[DFT-r2SCAN] orthorhombic CdGeO₃ in Pnma, orthorhombic, same cell size and shape as CdSnO₃: mean NN distance = 2.043 Å, mean distance d_avg of the 6 nearest atoms from the Ge site = 2.035 Å
[DFT-PBEsol] cubic Y₃SiN in Pm-3m, cubic, same cell size and shape as Y₃GeN: mean NN distance = 2.522 Å, mean distance d_avg of the 12 nearest atoms from the Si site = 3.294 Å
[DFT-r2SCAN] tetragonal Ti₂Cu₂Co₂ZnAl in P-4m2, tetragonal, same cell size and shape as Ti₂Ir₂Co₂ZnAl: mean NN distance = 2.573 Å, mean distance d_avg of the 8 nearest atoms from the Cu site = 2.589 Å
[DFT-r2SCAN] monoclinic NiFe₂Se₄ in C2/m, monoclinic, -2.25% biaxial strain parallel to (001), zero out-of-plane strain (remark: doubtful): mean NN distance = 2.438 Å, shortest Fe–X distance (X in the first shell) = 2.414 Å, longest center-to-vertex distance in the Fe coordination polyhedron = 3.005 Å
[r²SCAN+D3(BJ)] 1T-TiS2 in P-3m1, +4.5% shear strain between [1-100] and [11-20]: mean NN distance = 2.396 Å, shortest S–X distance (X in the first shell) = 2.396 Å, longest center-to-vertex distance in the S coordination polyhedron = 2.437 Å
[DFT-r2SCAN] tetragonal BaAgGa₃ in I4mm, tetragonal, sheared by +3.38% between the [001] and [100] axes: mean NN distance = 2.817 Å, shortest Ga–X distance (X in the first shell) = 2.655 Å
[DFT-r2SCAN] orthorhombic FeCo₂B in Pnma, orthorhombic, +2.4% biaxial strain parallel to (010), zero out-of-plane strain: mean NN distance = 2.086 Å, shortest Fe–X distance (X in the first shell) = 2.180 Å, longest center-to-vertex distance in the Fe coordination polyhedron = 2.197 Å
[DFT-PBEsol] Ni2Co5Cu in Cmmm, on the lattice of Pt2Co5Cu: mean NN distance = 2.511 Å, mean distance d_avg of the 12 nearest atoms from the Ni site = 2.556 Å